Within DFT-LDA, a sheet of Ta2BSe2 (space group R-3m) (3 layers) is found to have an E$_{vac}$ − E$_{F}$ of 5.42 eV.

Neutral antisite Sn on the Sr sublattice (7-fold site) in Sr$_{2}$SnS$_{3}$Se (space group Ama2) (28 atoms/cell) was studied in HSE06 hybrid DFT, where its average outward displacement of the defect's nearest neighbors equals 0.008 Å and its largest atomic shift in the host crystal equals 0.226 Å.

Mg3CdTa4Cu16 (space group P-43m) was studied in DFT (PBEsol), where its volume per atom equals 13.4 Å3/atom.

the LaCoBN(100) surface (space group P4/nmm) (16.6 Å thick film) was studied in HSE06 hybrid DFT, where its E$_{vac}$ − E$_{F}$ equals 2.78 eV.

Within DFT (PBEsol), La on the Ba site in BaPtCu (space group P-6m2) (site fraction 1/8) is found to have an energy of substitution of -0.68 eV.

Within DFT (PBEsol), a neutral O vacancy in Na$_{2}$SO$_{3}$ (space group P-3) (36 atoms/cell) is found to have a computed largest energy gap near the Fermi level of 2.689 eV and a computed energy separation between the highest filled and lowest empty states of 2.689 eV.

Within r2SCAN meta-GGA, ScTi$_{3}$Co$_{4}$Ni$_{4}$ (space group Cm) (remark: doubtful) is found to have a magnetic moment per atom of 0.28 μB per atom.

Rh$_{3}$Co$_{4}$ (space group Imm2) was studied in HSE06 hybrid DFT, where its computed band gap equals 0.00 eV.

A neutral N vacancy (next to 2 Ta) in LaTa$_{2}$N$_{4}$ (space group Cmcm) (42 atoms/cell) was studied in HSE03, where its N(E) within ~0.4 eV of E$_{F}$ equals 0.189 states/eV per atom.

the NbN(110) surface (space group I4$_{1}$md) (6.1 Å thick film) was studied in DFT (PBEsol), where its IP equals 2.97 eV.

the ZnMoF$_{6}$(11-20) surface (space group R-3) (5.2 Å thick film) was studied in DFT (PBEsol), where its magnetic moment per atom equals 0.25 μB per atom.

Within DFT (PBEsol), Au3Ag2In2 (space group C2/m) is found to have a volume per atom of 18.1 Å3/atom.

The (110) surface of Sr2Mn2SnO8 (space group C2/m) (10.4 Å film) was studied in r2SCAN meta-GGA, where its IP equals 4.70 eV.

Within DFT-LDA, the (100) surface of CaMnAsH (space group P4/nmm) (3.8 Å film) (remark: doubtful) is found to have an E$_{vac}$ − E$_{F}$ of 3.62 eV.

the Ba$_{4}$Bi$_{2}$S(100) surface (space group C2/m) (12.3 Å thick film) was studied in WC, where its EA equals 1.09 eV.

Au on the Ti site in Ruddlesden–Popper Sr$_{3}$Ti$_{2}$O$_{7}$ (site fraction 1/8) was studied in HSE06 hybrid DFT (remark: doubtful), where its net spin magnetisation per cell equals 0.500 μB and its maximum atom-resolved spin moment equals 0.247 μB.